## wurtzite AlN (P63mc), Si on Al's site next to Y on Al's site, charge +1, atom: N with 1 Si at 1.73 Å, 2 Al at 1.90 to 1.92 Å and 1 Y at 2.20 Å, 1.7 Å from the defect
r2SCAN ΔSCF results
remark: such values missed their lab check
N 1s binding energy shift with respect to the pristine bulk: 0.64 eV
initial-state contribution to the N 1s core-level shift relative to the perfect crystal: 0.68 eV
screening contribution to the N 1s binding-energy shift with respect to the pristine crystal: -0.04 eV